Calculated properties

MgZn3Ga2P2N8 in P1 | r2SCAN+D3(BJ)-ATM | energy of formation: -0.72 eV/atom
ordered In0.5Ga0.5Se0.5Te0.5 in P3m1, trigonal | r2SCAN+D3(BJ) | energy of formation: -0.47 eV/atom
ScRh4 in I4/m | PBEsol | energy of formation: -0.41 eV/atom
ordered Ba2.5Sr0.5TaN3 in Amm2, orthorhombic | LAK (remark: doubtful: it includes the strain energy of another functional's geometry) | energy of formation: -0.98 eV/atom
TaWS4 in Pmmn, orthorhombic | rVV10 | energy of formation: -1.02 eV/atom
HfO2 in Pbcn | PBEsol | energy of formation: -3.53 eV/atom; vs observed: HfO2 (monoclinic, P21/c): formation enthalpy = -1113 kJ/mol (298 K)
Ba6Sc3AlO12 in Amm2 | SevenNet-0 (machine-learned potential) | energy of formation: -3.02 eV/atom
TaRuO4 in I41md | r2SCAN+rVV10 | energy of formation: -2.26 eV/atom
V7Pt in I4/mmm, tetragonal | r2SCAN | energy of formation: -0.27 eV/atom
TlSe-type KInS2 | r2SCAN+SOC | energy of formation: -1.16 eV/atom
HfTiZrNi4Si4 in Imm2 | r2SCAN+rVV10 | energy of formation: -0.89 eV/atom
CaPtGe in P213 | LDA (remark: doubtful: it includes the strain energy of another functional's geometry) | energy of formation: -0.84 eV/atom